DFT-PBEsol predicts that trigonal IrNi4Ag (P3m1) has a D(E) averaged from about 0.2 eV below to about 0.2 eV above E_F of 1.611 states/eV per atom, a spin polarization near the Fermi level of -62.21 %, a VRH shear modulus G of 74.91 GPa, a VRH Young's modulus of 201.5 GPa, a C11 of 361.2 GPa and a C12 of 182.7 GPa.
DFT-PBEsol gives FeV2Si2 (P4/mbm) a D(E) averaged from about 0.2 eV below to about 0.2 eV above E_F of 0.711 states/eV per atom, a spin polarization near the Fermi level of -22.38 % and a highest spin magnetic moment among all atomic sites of 1.195 μB.
MS2 gives tetragonal Ta3Sb4 (I4/mmm) a D(E) averaged from about 0.2 eV below to about 0.2 eV above E_F of 0.438 states/eV per atom.
DFT (r2SCAN) gives tetragonal Ni3Sb (I4/mmm) a D(E) averaged from about 0.2 eV below to about 0.2 eV above E_F of 0.725 states/eV per atom, an avg. Fermi velocity v_F of 4.101 10⁵ m/s, a VRH shear modulus G of 56.81 GPa, a VRH Young's modulus of 154.8 GPa, a C11 of 256.3 GPa and a C12 of 137.9 GPa.
vdW-DF2 predicts that CrRh2Te4 (C2/m) has a D(E) averaged from about 0.2 eV below to about 0.2 eV above E_F of 0.597 states/eV per atom, a spin polarization near the Fermi level of 4.93 % and a highest spin magnetic moment among all atomic sites of 3.035 μB.
hybrid DFT (HSE06) predicts that hexagonal MoTaS4 (P-6m2) has a D(E) averaged from about 0.2 eV below to about 0.2 eV above E_F of 0.306 states/eV per atom.
AM05 gives tetragonal Ti2ZnGa (P4/mmm) (+3.6% biaxial strain in the (001) plane, other dimensions held) a D(E) averaged from about 0.2 eV below to about 0.2 eV above E_F of 0.957 states/eV per atom, a total energy per atom referenced to zero strain of 29.46 meV per atom and an average of the two in-plane principal stresses (tension taken as positive) of 8.141 GPa.
hybrid DFT (HSE06) predicts that tetragonal Pd2CuIn (P4/mmm) (+1% biaxial strain in the (110) plane) has a D(E) averaged from about 0.2 eV below to about 0.2 eV above E_F of 0.167 states/eV per atom.
DFT (LDA) predicts that tetragonal Ti4FeRh (P4/mmm) has a D(E) averaged from about 0.2 eV below to about 0.2 eV above E_F of 0.864 states/eV per atom.
LDA (VWN) predicts that hexagonal BaPdAs (P-6m2) (remark: doubtful: the average over energy may be far from the value at the Fermi level itself, and can even change the other way) has a D(E) averaged from about 0.2 eV below to about 0.2 eV above E_F of 0.676 states/eV per atom.
DFT (r2SCAN) predicts that orthorhombic CaNiSi3 (Cmmm) has a D(E) averaged from about 0.2 eV below to about 0.2 eV above E_F of 0.297 states/eV per atom.
WC predicts that SbO2 (I41/amd) has a D(E) averaged from about 0.2 eV below to about 0.2 eV above E_F of 0.242 states/eV per atom.
v2-sregTM gives orthorhombic FeSnPb (Ima2) a D(E) averaged from about 0.2 eV below to about 0.2 eV above E_F of 0.496 states/eV per atom, a spin polarization near the Fermi level of -1.12 % and a highest spin magnetic moment among all atomic sites of 2.156 μB.
optPBE-vdW predicts that monoclinic RuCo2Ni (Cm) (at 4 GPa) has a D(E) averaged from about 0.2 eV below to about 0.2 eV above E_F of 1.480 states/eV per atom, an avg. Fermi velocity v_F of 2.428 10⁵ m/s, a spin polarization near the Fermi level of -7.50 % and a highest spin magnetic moment among all atomic sites of 1.117 μB.
BLYP predicts that CaPdPO6 (P312) (on the lattice of BaPdPO6) (remark: doubtful: the average over energy may be far from the value at the Fermi level itself, and can even change the other way) has a D(E) averaged from about 0.2 eV below to about 0.2 eV above E_F of 0.670 states/eV per atom.
HSE12 gives tetragonal Fe6InSb (P4/mmm) (+1.2% biaxial strain in the (001) plane) a D(E) averaged from about 0.2 eV below to about 0.2 eV above E_F of 0.267 states/eV per atom, a spin polarization near the Fermi level of -44.37 % and a highest spin magnetic moment among all atomic sites of 3.260 μB.